Simulation summary

Task: estimate the r²SCAN result for Cr2O3 (R-3c) (partner: Zn(0001), face: (0 1 2)).
Answer: work of adhesion W_ad on Zn(0001) (r2SCAN) 0.72 J m-2, wetting ratio with the zinc (0001) surface calculated using the r²SCAN meta-GGA 0.925 and interfacial energy with Zn(0001) (r2SCAN) 1.30 J m-2

Q: What does r²SCAN give for Ta3TiC4 (Pm-3m)?
A: The work of adhesion W_ad on Zn(0001) (r2SCAN) is 1.00 J m-2 and the wetting ratio with the zinc (0001) surface calculated using the r²SCAN meta-GGA is 1.28.

Task: estimate the r²SCAN result for SnAlTi6 (P-6m2).
Answer: work of adhesion W_ad on Zn(0001) (r2SCAN) 2.37 J m-2 and wetting ratio with the zinc (0001) surface calculated using the r²SCAN meta-GGA 3.048